First-principles data

Compound  Symmetry  Case  Method  Result
O3-sodium titanium disulfide  -  (11-20) surface, 10.4 Å film  BEEF-vdW  DOS within ~0.2 eV of E_F 0.577 states/eV per atom
IrNiCu2  P4mm  (110) surface, 3.7 Å film  LDA  DOS within ~0.2 eV of E_F 1.503 states/eV per atom; electron spin polarization in an energy window around E_F -5.11 %; largest atomic spin magnetic moment 0.448 μB
Ga7Al3  C2/m  -  HSE  DOS within ~0.2 eV of E_F 0.327 states/eV per atom
Nb3Pd2  I4/mmm  (101) surface, 8.3 Å film  r2SCAN+SOC  DOS within ~0.2 eV of E_F 0.981 states/eV per atom
ordered Zr0.5Ti0.5B2  P6/mmm  -  r²SCAN  DOS within ~0.2 eV of E_F 0.120 states/eV per atom
ZrNi2Si  -  (10-10)-oriented film, about 10 Å thick (on the ordered crystal's own axes)  r²SCAN  DOS within ~0.2 eV of E_F 0.729 states/eV per atom
Pd2GeSi  P4mm  -  HSE  DOS within ~0.2 eV of E_F 0.202 states/eV per atom; average Fermi velocity 8.876 10⁵ m/s
Mg3RhGa2  Immm  (010) surface, 8.8 Å film  r2SCAN+SOC  DOS within ~0.2 eV of E_F 0.427 states/eV per atom
Y5Sn3  I4/mcm  (101) surface, 13.5 Å film  MS-B86bl  DOS within ~0.2 eV of E_F 1.052 states/eV per atom
Pd2AgSn4  R-3m  (10-11) surface, 11.2 Å film  GGA-PBEsol  DOS within ~0.2 eV of E_F 0.345 states/eV per atom
BaPtZn3  Cmc21  (010) surface, 12.0 Å film  r2SCAN+D3(BJ)-ATM  DOS within ~0.2 eV of E_F 0.461 states/eV per atom
MgRhZn  -  (001)-oriented film, about 14 Å thick (on the ordered crystal's own axes), with Cd for the outermost Mg  r²SCAN  DOS within ~0.2 eV of E_F 0.423 states/eV per atom